First-principles data

We ran DFT-PBEsol on ordered Cd0.2Mg0.5Hg0.3S0.8Te0.1Se0.1 (Pm) and found that its heat of formation is -0.80 eV per atom. When the (11-20) facet of CuAg (P3m1) (5.5 Å thick film) is calculated with PET-OMat-S (machine-learned potential), the specific surface energy is 1.02 J m-2. We ran DFT-PBEsol on a neutral O vacancy in tetragonal HfO2 (24-atom supercell, Hf-rich conditions) and found that its energy of formation is 0.89 eV. We ran DFT-PBEsol on CdSn3SeTe3 (Pmmm) and found that its calculated Eg is 0.00 eV. When a Sc atom occupying a Mo lattice site (site 2 of 4) in ordered MoSe0.75S1.25 (Cm) (25% Sc doping) is calculated with DFT (LDA), the calculated occupied-unoccupied gap is 0.000 eV. We ran DFT (LDA) on a (100) surface slab of ordered NiGe0.5Si0.5 (approximately 9 Å thick, with Pt on the outermost Ge sites) and found that its density of states within about 0.2 eV of the Fermi energy is 0.479 states/eV per atom. We ran DFT-PBEsol on a (010) film of PtGe (about 7 Å thick, with Co for the outermost Pt) and found that its density of states within about 0.2 eV of the Fermi energy is 0.691 states/eV per atom, its spin polarisation in the vicinity of the Fermi level is -24.64 % and its largest local magnetic moment (spin contribution) is 0.288 Bohr magnetons. When the (100) facet of Ga2InPAs2 (Imm2) (6.1 Å thick film) is calculated with HSE06@PBE, the E_vac − E_VBM is 5.38 eV.